Task: estimate the r2SCAN result for ZrCrMn [Imma].
Answer: cell volume per atom 16.5 Å³/atom